DFT results

- ordered Hf₀.₅Zr₀.₅O₂ in Pc, vacancy–scandium defect pair (VO–ScHf), on the O site with 2 Hf + 2 Zr neighbours at a mean 2.19 Å, net spin 1 μB at charge 0 and 0 μB at charge -1, in a metastable form at charge 0: DFT-HSE06 (remark: such barriers missed their lab check, and real ones can be far lower) classical e⁻ capture barrier (CCD curve crossing, q_initial = 0) 0.13 eV, Marcus activation energy for electron capture by the defect in charge state 0 0.10 eV
- H₃PO₄-induced Si–O scission of SiF₃-OSi(NH₂)₃ (SiON cluster model) in water, 3 further explicit waters, etchant at 1 mol/L, associative path: ωB97M-V/SMD//B3LYP-D4 (remark: this method missed its lab check) Gibbs free energy barrier at 25 °C (largest rise from the reactants or any preceding minimum) 25.7 kJ mol⁻¹, log10 of the pseudo-first-order Eyring rate constant per bond in s⁻¹ at 25 °C and 1 mol/L etchant 8.3
- 3C-silicon carbide in F4̄3m, copper-on-silicon substitution (CuSi), 3C polytype, charge 0, spin 3/2, about Td symmetry, nucleus: Cu with 4 C at 2.01 Å, part of the defect and with the most spin: PBEsol on HSE06 geometries (remark: transition-metal guests' couplings missed their lab check; the orbital term is left out, and may be large) dipolar ⁶³Cu hyperfine coupling A_dip (A∥ = A_iso + 2A_dip) 0.00 MHz
- α-cristobalite SiO2(101) with 4.9 single silanols per nm², reaction O-In(acac)2* + H2O → O-In(OH)(acac)* + Hacac (co-reactant's ligand exchange; following O-H* + In(acac)3 → O-In(acac)2* + Hacac; the grafted In is bonded to one O and one OH of the surface), 1.63 nm² cell: transition-state theory on rev-vdW-DF2//r2SCAN+rVV10 (remark: r2SCAN+rVV10 missed its lab check on barriers; a higher saddle may lie on the way; a lower path may exist; the products lie above the transition state) base-10 log of the elementary-step rate constant, in s⁻¹, from the adsorbed initial state at 300 °C 5.5, base-10 log of the elementary-step rate constant, in s⁻¹, from the adsorbed initial state at 400 °C 6.6
- cluster of 5 Ta atoms on Rh(111), lowest flat-lying form: DFT-PBEsol d_min(Ta-Ta) in the cluster 2.70 Å, shortest distance to a surface Rh atom 2.38 Å, Σq_Bader over the cluster atoms 3.24 e, μ_spin(cluster), Hirshfeld 0.8 μ_B, adhesion energy relative to the free cluster frozen in its supported geometry (positive = bound) 23.65 eV
- hydroxylated wurtzite ZnO (101̄0) with terminal OH, bridging OH and H₂O densities of 3.0, 3.0 and 3.0 nm⁻² respectively, reaction O-H* + GaMe3 → O-GaMe2* + CH4 (first ligand exchange), 1.34 nm² cell: HSE06-D3(BJ)//r2SCAN+rVV10 (remark: not checked against measurements) binding energy before reaction (negative if bound) -0.99 eV, energy change on going from the separated reactants to the separated products -2.08 eV, E(adsorbed products) − E(separated reactants), before desorption -2.30 eV, E_des (product) 0.23 eV
- N₂H₄/Ir(100) adsorption system: rev-vdW-DF2 zero-point energy change on adsorption (ΔZPE) 0.09 eV, net charge of the adsorbed species by Bader analysis 0.30 e, ΔWF on adsorption, 1.19 nm² per adsorbate -1.38 eV, largest harmonic frequency of the adsorbed species 3344 cm^-1
- H₂O adsorbed on the Ru(0001) surface with 1.9 preadsorbed Cp ligands per nm², 1.59 nm² cell: rev-vdW-DF2 minimum adsorbate–surface O–Ru distance 2.38 Å, r_max(O–H), adsorbate-internal bonds 0.99 Å